Simulation summary

## Ga at the Al site near the cation-terminated In0.5Ga0.5As(001) interface with Al2O3 on top, 2.0 Å into the amorphous Al2O3 from interface 2, the lower cation-terminated (001) face of In0.5Ga0.5As against Al2O3, at a site bonded to 4 O
TASK results
remark: one site in one model; shallow levels aren't counted; includes a wider rearrangement of the stack
stable charge state for EF from EV to EC in In0.5Ga0.5As: 0.00 e